We ran r²SCAN+rVV10 on Bi3 Sb1 Te6 (No. 160) (remark: no self-trapped carrier was found) and found that its energy gain on self-trapping of an excess electron is 0.00 eV and its E_ST (electron localised on a metal or metalloid) is 0.00 eV.
We ran r²SCAN on wolframite-type ScTaO4 (P2/c) and found that its energy gain on self-trapping of an excess electron is 0.41 eV, its electron polaron level below the CBM is 1.19 eV and its E_CBM − E_level for an electron self-trapped on tantalum is 1.19 eV.
We ran r²SCAN+rVV10 on Cd3SiO5 (P4/nmm) (remark: no self-trapped carrier was found) and found that its energy gain on self-trapping of an excess electron is 0.00 eV.
We ran r²SCAN on O4 Sn1 Ti1 (No. 109) and found that its energy gain on self-trapping of an excess electron is 0.12 eV and its electron polaron level below the CBM is 0.84 eV.